Q: What does ωB97M-V with measured sublimation enthalpies and rev-vdW-DF2's formation energy of the solid give for the reaction Co(CH2CHCH2)(CO)3(g) + 4 SiH2I2(g) → CoSi2(s) + 2 SiI4(g) + CH3CHCH2(g) + 3 CO(g) + 7/2 H2(g) (remark: this method missed its lab check)?
A: The reaction enthalpy ΔH at T = 298 K is -2.03 eV.